{"compound": "elemental silicon-I", "system": "Au_{Si}–Al_{Si} complex, charge +1, spin 1/2, about Cs symmetry, nucleus: Au with 3 Si at 2.42 to 2.45 Å and 1 Al at 2.56 Å, part of the defect, 2.42 Å from the atom with the most spin", "method": "HSE06 hybrid DFT", "remark": "transition-metal guests' couplings missed their lab check", "A(¹⁹⁷Au) principal value (smallest in magnitude) [MHz]": -10.4, "A(¹⁹⁷Au) principal value (second largest in magnitude) [MHz]": -55.6, "¹⁹⁷Au principal hyperfine coupling constant of largest magnitude [MHz]": -63.0, "core-polarization part of the isotropic ¹⁹⁷Au hyperfine coupling [MHz]": -1.53}
{"compound": "beta-Si3N4", "space_group": "P63/m", "system": "Au on Si's site, charge 0, spin 1/2, about C1 symmetry, nucleus: Au with 4 N at 1.95 to 2.14 Å, part of the defect, 2.14 Å from the atom with the most spin", "method": "HSE06 hybrid DFT", "remark": "transition-metal guests' couplings missed their lab check; the ground state is unsure; the orbital term is left out, and may be large", "A(¹⁹⁷Au) principal value (smallest in magnitude) [MHz]": -88.3, "A(¹⁹⁷Au) principal value (second largest in magnitude) [MHz]": -132, "¹⁹⁷Au principal hyperfine coupling constant of largest magnitude [MHz]": -151, "core-polarization part of the isotropic ¹⁹⁷Au hyperfine coupling [MHz]": -44.4}